First-principles data

We ran DD-r2SCAN on Te on the O site in alpha-quartz silica (P3$_2$21) (overall spin moment 1 μB when the defect charge is +1, 0 μB when it is 0) and found that its total mass-weighted distortion ΔQ (+1/0) is 2.10 amu^½ Å and its max. atomic displacement, +1/0 is 0.14 Å.
When the gas-phase reaction YBr$_2$(NH$_2$)⁻ → YBr$_2$⁻ + NH$_2$ is calculated with ωB97M-V//ωB97X-D3(BJ) (remark: not checked against measurements), the dissociation energy D_0 is 3.71 eV.
We ran r2SCAN+rVV10 on the reaction [C2H3O2]* + MoCl5 → Cl* + [C2H3O2]MoCl4* at a full inhibitor layer of acetic acid (bound by AcOH → C2H3O2* + ½ H2; 6.7 per nm²), less one molecule per cell, on bare Cu(111) (1.48 nm² cell) (remark: not checked against measurements; from a constrained structure, not a true saddle; the top may be a constrained point on the way into the layer) and found that its apparent activation energy relative to the separated reactants is -1.36 eV.
When Pb on the Hf site in ordered Hf$_{0.5}$Zr$_{0.5}$O$_2$ (Cmmm) is calculated with r2SCAN (remark: this charge state isn't settled), the Pb–O nearest-neighbour bond length for charge +1 is 2.12 Å and the Pb off-site displacement, q = +1 is 0.11 Å.
When gaseous SnH(vinyl)⁺ (doublet, rearranged, cation of: hydrido(vinyl)tin) is calculated with ωB97X-D3(BJ), the net Hirshfeld charge on the Sn atom is 0.73 e and the net Hirshfeld spin population at the Sn site is 0.71.
We ran rev-vdW-DF2//r2SCAN+rVV10 on the reaction phenol → OPh* + H* (by O-H scission, with the H going to the surface's N) on bare TiN(100) (1.16 nm² cell) (remark: r2SCAN+rVV10 missed its lab check on barriers) and found that its energy barrier with respect to the adsorbed state is 0.16 eV and its apparent activation energy relative to the separated reactants is -0.77 eV.
When CH$_3$N(CH$_3$)CHCH(CH$_3$)O adsorbed on the Ni/Si-terminated NiSi(111) surface is calculated with RPBE//rev-vdW-DF2 (remark: the same calculation in rev-vdW-DF2 missed its lab check), the ΔE$_f$ [CH$_4$(g)/H$_2$O(g)/NH$_3$(g)/H$_2$(g) reference] is 5.36 eV.
When an O atom (bonded to 1 In and 2 Ga at 1.84 to 2.17 Å) in low-density a-InGaZnO$_4$ model with ρ = 5.53 g·cm⁻³ (melt-quench model no. 1, without defects) is calculated with LAK on r2SCAN geometries (remark: such values missed their lab check; a learned potential made the glass), the ¹⁷O C_Q is 4.14 MHz.
When Pb on Hf's site in monoclinic HfO2 (P21/c) (net spin 1 μB at charge -1 and 0 μB at charge -2) is calculated with r2SCAN + one-dimensional multiphonon theory with HSE06 coupling (remark: one charge is never the lowest (negative U); such values missed their lab check badly, and real capture can be far faster), the direct multiphonon electron capture cross-section at 300 K, charge state -1 is 9.8e-21 cm².
When the gas-phase dissociative electron attachment e⁻ + TaF4(SMe) → TaF4 + SMe⁻ is calculated with PBE0-D3(BJ)//ωB97X-D3(BJ) (remark: not checked against measurements), the thermodynamic energy threshold E$_{thr}$ at 0 K is 1.53 eV.
When NO adlayer on Al-terminated RuAl(100) (1.07 nm² of surface per periodic cell) is calculated with optB88-vdW//rev-vdW-DF2 (remark: not checked against measurements; the surface itself rearranges; at best metastable in rev-vdW-DF2; the program warned about an electronic state), the mean adsorption energy per adsorbate at 12.1 per nm² (negative values mean binding) is -2.50 eV.
When a free-standing (110) film of 6 cation layers cut from tetragonal (P42/nmc) ZrO2 (indexed on a 3.6 × 3.6 × 5.2 Å cell, 2×1 cell, bare, held to its symmetry) is calculated with one-shot HSE06 on r2SCAN+rVV10 orbitals and geometries (remark: not checked against measurements), the parent bulk phase energy with the monoclinic (P21/c) bulk set to zero is 96.6 meV per cation.
We ran RPBE on the Σ15 (5-12)[11-2] symmetric tilt grain boundary in bcc Mo (remark: not checked against measurements) and found that its interfacial work of separation is 3.89 J m⁻².
When tetragonal Pt$_3$Al (P4/mbm) (cell and coordinates from the r²SCAN meta-GGA) is calculated with r2SCAN with spin–orbit coupling + Boltzmann transport with a constant mean free path (remark: the same calculation in r2SCAN missed its lab check; the mean Hall coefficient's sign depends on the scattering that is assumed), the normal Hall coefficient at 295 K (low field along a, negative for n-type conduction) is -0.922 ×10⁻¹⁰ m³/C, the normal Hall coefficient at 295 K in a weak magnetic field parallel to c (negative for n-type conduction) is 1.47 ×10⁻¹⁰ m³/C and the ordinary ⟨R$_H$⟩ (295 K, B → 0, orientation average) is -0.126 ×10⁻¹⁰ m³/C.
We ran DD-PBE0 on HSE06 geometries on the Ge-Zn pair (Ge$_\text{Si}$–Zn$_\text{Si}$) in diamond cubic silicon (charge -1, spin 1/2, about Cs symmetry, nucleus: Si with 4 Si at 2.35 to 2.36 Å, 5.95 Å from the atom with the most spin, mean of 2 alike) (remark: sensitive to the k-mesh; the isotropic part lacks core polarization) and found that its isotropic hyperfine constant a(²⁹Si) is -11.3 MHz and its ²⁹Si dipolar hyperfine coupling T (A∥ = a$_{iso}$ + 2T) is -4.00 MHz.
When the reaction Mo(cht)(CO)3 → Mo(cht)(CO)2* + CO (Mo(cht)(CO)3 = tricarbonyl(cycloheptatriene)molybdenum) at a full inhibitor layer of aniline (bound by aniline + OH* → C6H6N* + H2O; 4.5 per nm²) on amorphous Al$_2$O$_3$ with 7.2×10¹⁴ OH/cm² (cell footprint 1.11 nm²) is calculated with optB88-vdW//r2SCAN+rVV10 (remark: not checked against measurements; a structure isn't fully relaxed; from a constrained structure, not a true saddle; one patch of a glass that a learned potential made; other bonds change too; the slab has a lower form), the apparent activation energy relative to the separated reactants is 8.15 eV, the energy barrier with respect to the adsorbed state is 8.89 eV and the E$_{TS}$(inhibited) − E$_{TS}$(uninhibited), each at its best site is 8.00 eV.
When the reaction Rh(cod)* + O* → Rh* + cyclo[CH(O)CH2CH2CHCHCH2CH2CH]* on Rh(211) (cod: 1,5-cyclooctadiene) is calculated with rev-vdW-DF2 (remark: the saddle has no imaginary mode on a rigid slab; the saddle is only one stage's, and another may be higher; DFT didn't follow the whole path), the Rh-C bond length in the transition state (breaking bond) is 3.24 Å, the d(C–O) at the transition state for the incipient bond is 1.46 Å, the q$_{ads}$(TS), net Bader charge is -0.46 e and the ZPE(TS) − ZPE(reactant state) is 0.00 eV.
We ran rev-vdW-DF2 on the surface reaction C4(star, ad) → CCC(ad) + C(ad) on the Si-terminated NbSi$_2$(10$\bar{1}$2) slab (star-C4: three bare carbon atoms around a fourth) (remark: not checked against measurements; the surface itself rearranges) and found that its ΔE of reaction with adsorbates at infinite separation is 0.10 eV.
We ran scalar-relativistic Hartree-Fock on an isolated neutral Ti–Au atom pair (vs. E$_{cm}$, classical scattering on the repulsive part of V(r), lowest state found) (remark: not checked against measurements) and found that its σ$_m$ at 100 eV is 4.44 Å², its σ$_m$ at 300 eV is 2.79 Å², its σ$_m$ at 1000 eV is 1.57 Å² and its σ$_m$ at 3000 eV is 0.844 Å².
When the gas-phase ion-pair formation e⁻ + HfMeF → HfF⁺ + CH3⁻ + e⁻ is calculated with PBE0-D3(BJ)//ωB97X-D3(BJ) (remark: not checked against measurements; the spin-orbit correction may lower a closed shell slightly too much), the thermodynamic energy threshold E$_{thr}$ at 0 K is 10.08 eV.
We ran rev-vdW-DF2 on cyclo[C(CH2)CCHCHCH] adsorbed on Si-terminated ZrSi2(021) (axes c < a < b) and found that its closest C(ads)–Si(surf) contact is 1.85 Å, its closest C(ads)–Zr(surf) contact is 2.40 Å, its closest H(ads)–Zr(surf) contact is 2.36 Å and its largest C-C bond length inside the adsorbate is 1.52 Å.
We ran rev-vdW-DF2//r2SCAN+rVV10 on the etch step *RuO2 + *O → RuO3(g) (the Ru is an adatom, and takes O from the terrace) on Ru(0001) with 8.9 O per nm² on its terrace (1.01 nm² cell) (remark: not checked against measurements) and found that its reaction energy to the separated products is 3.70 eV, its surface reaction energy before product desorption is 0.41 eV, its energy to desorb the gaseous product is 3.28 eV, its E$_{rxn}$ to the adsorbed product (lowest-energy configuration found) is -0.07 eV and its desorption energy of the gaseous product relative to its most stable adsorbed state found is 3.77 eV.
We ran HSE06 + transition-state theory with r2SCAN prefactors on H interstitial defect in amorphous In$_2$O$_3$ (structure 5, 180 atoms per cell) (remark: a learned potential made the glass; the activation energy is too high, to judge by measurements) and found that its log10 of the defect diffusivity in cm²/s, charge +1, 100 °C is -18.7, its log10 of the defect diffusivity in cm²/s, charge +1, 200 °C is -15.0, its log10 of the defect diffusivity in cm²/s, charge +1, 300 °C is -12.5 and its log10 of the defect diffusivity in cm²/s, charge +1, 400 °C is -10.8.
We ran PBEsol (partly with r2SCAN force constants) + T-matrix and Boltzmann transport on a vacancy on Si's site in 4H-SiC (P63mc) (4H polytype, hexagonal (h) Si site, charge +2, no free-carrier scattering, averaged over directions) (remark: the same calculation in r2SCAN missed its lab check on dopants that give free carriers; the defect's scattering is probably a little low; the change in the bonds probably reaches beyond the atoms calculated; from a small supercell, whose images affect the defect strongly; a lower structure may have been missed; this charge state may not be the stable one; sensitive to a small gap between the defect's levels) and found that its critical defect concentration for a 10% drop in κ$_L$ at 300 K is 2.2e+18 cm^-3 and its critical defect concentration for a 50% drop in κ$_L$ at 300 K is 2.9e+19 cm^-3.